Simulation summary

MoWNi (P3m1) by EAM (force field) => lowest q = 0 optical phonon frequency ν<sub>opt</sub> (minus sign if imaginary) 73.58 cm⁻¹
omega-titanium by r2SCAN => lowest q = 0 optical phonon frequency ν<sub>opt</sub> (minus sign if imaginary) 154.3 cm⁻¹
cubic strontium chloride by PBE => lowest q = 0 optical phonon frequency ν<sub>opt</sub> (minus sign if imaginary) 127.2 cm⁻¹, ε<sub>∞</sub> (isotropic average) 2.884, zero-frequency electronic refractive index (directional average) 1.698, extraordinary minus ordinary refractive index 0.000 [lab value: electronic permittivity 2.72 (fluorite, low temperature), refractive index 1.6]
Au<sub>3</sub>PS<sub>3</sub> (R3c) by PET-OMat-S (machine-learned potential) => lowest q = 0 optical phonon frequency ν<sub>opt</sub> (minus sign if imaginary) 25.72 cm⁻¹
BaSrTi2O6 (P4/mmm) by PBEsol => lowest q = 0 optical phonon frequency ν<sub>opt</sub> (minus sign if imaginary) -122.8 cm⁻¹, ε<sub>∞</sub> (isotropic average) 6.562, zero-frequency electronic refractive index (directional average) 2.562, extraordinary minus ordinary refractive index 0.002 [lab value: Ba0.5Sr0.5TiO3 (alloy, Pm-3m): electronic permittivity 5.72 (298 K, square of refractive index, film deposited at 40% OMR, refractive index squared); Ba0.5Sr0.5TiO3 (alloy, cubic perovskite, Pm-3m): refractive index 2.19 (at 850 nm, 298 K, average over 800-900 nm, polycrystalline PLD film on quartz, transmittance)]
KLaWO<sub>4</sub> (I4mm) by MACE-MPA-0 (machine-learned potential) => lowest q = 0 optical phonon frequency ν<sub>opt</sub> (minus sign if imaginary) -74.21 cm⁻¹
BaGeO3 (R32) by MACE-MPA-0+D3(BJ) (machine-learned potential) => lowest q = 0 optical phonon frequency ν<sub>opt</sub> (minus sign if imaginary) -166.2 cm⁻¹
RbSr<sub>2</sub>AsI<sub>2</sub> (P-6m2) by PBE => lowest q = 0 optical phonon frequency ν<sub>opt</sub> (minus sign if imaginary) 37.46 cm⁻¹
HgTlAlTe<sub>4</sub> (I-4) by PET-OMAD-S (machine-learned potential) => lowest q = 0 optical phonon frequency ν<sub>opt</sub> (minus sign if imaginary) 33.70 cm⁻¹
ZnHg3SeTe3 (P4/mmm) by MACE-MPA-0 (machine-learned potential) => lowest q = 0 optical phonon frequency ν<sub>opt</sub> (minus sign if imaginary) -107.8 cm⁻¹
RbTiOSe (Pmm2) by MACE-MPA-0 (machine-learned potential) => lowest q = 0 optical phonon frequency ν<sub>opt</sub> (minus sign if imaginary) 45.52 cm⁻¹
MgInTe<sub>2</sub>I (P2/m) by PET-MAD-S 1.6 (machine-learned potential) => lowest q = 0 optical phonon frequency ν<sub>opt</sub> (minus sign if imaginary) -42.65 cm⁻¹
MoSeTe (R3m), strained +6.75% in shear between [1-100] and [11-20] by vdW-DF2 => lowest q = 0 optical phonon frequency ν<sub>opt</sub> (minus sign if imaginary) 116.8 cm⁻¹
CuAu-ordered GaSb<sub>0.5</sub>As<sub>0.5</sub> (P-4m2), -0.5% (001) biaxial strain by PET-OMat-S (machine-learned potential) => lowest q = 0 optical phonon frequency ν<sub>opt</sub> (minus sign if imaginary) 63.97 cm⁻¹
titanium disulfide (P-3m1), -2.4% (0001) biaxial strain by GFN1-xTB (tight binding) (remark: doubtful: it relaxed to a cell whose proportions differ from the given one's by over 8%) => lowest q = 0 optical phonon frequency ν<sub>opt</sub> (minus sign if imaginary) 234.6 cm⁻¹
tantalum disulfide, sheet, in-plane strain: +0.75%, biaxial by PBEsol => lowest q = 0 optical phonon frequency ν<sub>opt</sub> (minus sign if imaginary) 220.2 cm⁻¹
Ti<sub>2</sub>Pt<sub>2</sub>GeSi (P-4m2) by r2SCAN => lowest q = 0 optical phonon frequency ν<sub>opt</sub> (minus sign if imaginary) 114.8 cm⁻¹
Zn4SnGeSi2N8 (P1) by PET-OMat-S (machine-learned potential) => lowest q = 0 optical phonon frequency ν<sub>opt</sub> (minus sign if imaginary) 116.5 cm⁻¹
wurtzite aluminum nitride (P6<sub>3</sub>mc), -1% strain applied along the [0001] axis by PBEsol => lowest q = 0 optical phonon frequency ν<sub>opt</sub> (minus sign if imaginary) 237.7 cm⁻¹
HfTaNb<sub>2</sub>N<sub>4</sub> (C2/m) by PET-OMat-S (machine-learned potential) => lowest q = 0 optical phonon frequency ν<sub>opt</sub> (minus sign if imaginary) 21.43 cm⁻¹
ordered Mg<sub>0.5</sub>Zn<sub>0.5</sub>O (P4/mmm), -1.5% (001) biaxial strain by vdW-DF-cx => lowest q = 0 optical phonon frequency ν<sub>opt</sub> (minus sign if imaginary) 186.8 cm⁻¹
Cd2STe (P3m1), +4.5% biaxial strain in the (0001) plane by PBEsol => lowest q = 0 optical phonon frequency ν<sub>opt</sub> (minus sign if imaginary) 32.40 cm⁻¹
GaBPSb (Pmm2) by PBEsol => lowest q = 0 optical phonon frequency ν<sub>opt</sub> (minus sign if imaginary) 98.54 cm⁻¹
Ta<sub>2</sub>S<sub>5</sub> (I4/mmm) by PET-MAD-S 1.6 (machine-learned potential) => lowest q = 0 optical phonon frequency ν<sub>opt</sub> (minus sign if imaginary) -89.95 cm⁻¹